Computed values

At the BLYP+D3(BJ) level, AlIn2GaN4 (I-4, tetragonal) shows an energy of mixing from In3GaN4 and Al3GaN4 in the I-42m structure of 12.5 meV/atom.
According to vdW-DF3-opt1, Al2InGaN4 (I-4) has an energy of mixing from In3GaN4 and Al3GaN4 in the I-42m structure of 17.63 meV/atom.